r2SCAN with HSE06 band edges gives a Zr2Ga contact on Si(001) (remark: this method failed its lab check) an Ec − EF at the interface of 0.42 eV and an EF − Ev at the interface of 0.70 eV.
r2SCAN+rVV10 gives Pnma YScO3(110) on C2/c Nb2O5(100) an ideal work of separation (W_sep) of 1.92 J/m², a shortest nearest-neighbor distance across the interface of 1.99 angstrom and an interface dipole barrier of -2.07 eV.
r2SCAN with HSE06 band edges gives a Lu contact on GaSb(001) (remark: this method failed a lab check: a barrier's change between two contacts on one III–V crystal; this method failed a lab check: a barrier's change between two nitrides or other such compounds on Si or Ge) an Ec − EF at the interface of 0.00 eV and an EF − Ev at the interface of 0.54 eV.
a dielectric-dependent hybrid + spin-orbit coupling gives SrTiO3/SrHf0.5Ti0.5O3 on SrTiO3(001) a valence band offset (first layer relative to the second layer) of 0.492 eV, a calculated band gap of the first layer of 3.447 eV and a calculated band gap of the second layer of 4.808 eV.
r2SCAN+rVV10 predicts that Ag(001) on BaO-ended BaSnO3(001) (cubic perovskite structure) has an equilibrium interfacial distance d0 of 2.71 angstrom.
r2SCAN+rVV10 with HSE06 band edges predicts that TiC(100)/hexagonal GaN(10-10) (remark: this method failed a lab check: a barrier's change between two metals on one substrate) has an Ec − EF at the interface of 1.09 eV and an EF − Ev at the interface of 2.11 eV.
r2SCAN+rVV10 predicts that the AlB2-type YSi2(10-11)/Sb2S3(100) interface (remark: this method failed a lab check: work of separation) has an ideal work of separation (W_sep) of 0.52 J/m².
r2SCAN+rVV10 with HSE06 band edges gives F-43m GaN(110) on Cmc21 BaZnF4(110) a valence band offset (film relative to the substrate) of 2.12 eV and a conduction band offset (film relative to the substrate) of -2.04 eV.
r2SCAN+rVV10 with HSE06 band edges predicts that In6S7(100) covered by GaAs(110) has a valence band offset (film relative to the substrate) of -0.26 eV and a conduction band offset (film relative to the substrate) of 0.34 eV.
r2SCAN meta-GGA predicts that Zr3Ir on amorphous Al2O3 (remark: a learned potential made the glass; this method failed a lab check: effective work function on HfO₂) has an effective gate work function φm,eff of 3.600 eV.
r2SCAN+rVV10 with HSE06 band edges gives CuZn(110) on Ti-ended CaTiO3(010) (orthorhombic perovskite structure) an Ec − EF at the interface of 0.43 eV.
r2SCAN+rVV10 predicts that a film of Ir(001) on TaN(10−11) (ε-TaN type) (remark: this method failed its lab check) has a separation work of 4.42 J/m², an effective work of adhesion min(W_sep, 2γ_metal) of 4.42 J/m² and a Young contact angle θY of 76 deg.